First-principles data

When orthorhombic VNb5S8 (space group Pbam) is calculated with r²SCAN, the mass density is 5.22 g cm⁻³, the decomposition energy ΔE_d (compound minus competing phases) is 25 meV per atom, the cohesive energy E_c is 5.63 eV/atom and the total DOS at the Fermi energy is 0.09 per eV per atom.
When InNbF8 (space group I4/m) is calculated with r2SCAN+rVV10, the atomic volume is 22.4 Å3/atom.
We ran r2SCAN+rVV10 on CoZn2Sn (space group P42/mnm) and found that its bulk modulus B is 101 GPa.
When monoclinic CrSc2ZnO6 (space group P2_1/c) is calculated with r2SCAN+U, the net magnetic moment μ is 0.00 μB per atom.